First-principles data

* Hf3SnN [Cmcm]: DFT (PBEsol) enthalpy of formation -1.03 eV/atom
* La3Ir2O [C2/c]: DFT (r2SCAN) enthalpy of formation -1.49 eV/atom
* barium trisulfide [P-42_1m, No. 113]: DFT (r2SCAN) enthalpy of formation -1.28 eV/atom
* Rb4Hf5O12 [P-3m1]: DFT (r2SCAN) enthalpy of formation -3.19 eV/atom
* PtSc4Ge3 [Pmm2, No. 25]: DFT (r2SCAN) enthalpy of formation -0.99 eV/atom
* WLa2N3 [C2/c, No. 15]: DFT (r2SCAN) enthalpy of formation -1.29 eV/atom
* AlCdCuTe3 [C222_1, No. 20]: DFT (r2SCAN) enthalpy of formation -0.46 eV/atom
* V2NiTe2O10 [P-1, No. 2]: r2SCAN+U enthalpy of formation -1.74 eV/atom